{"compound": "baddeleyite-type hafnium(IV) oxide", "system": "pair made of a Nb-for-Hf substitution and interstitial O (Nb_Hf–O_i), charge 0, spin 1/2, about C1 symmetry, nucleus: Nb with 7 O at 1.93 to 2.33 Å, part of the defect, 3.66 Å from the atom with the most spin", "method": "DD-PBE0 on HSE06 geometries", "remark": "not checked against measurements; this charge is never the stable one", "CQ(⁹³Nb) [MHz]": -76.4}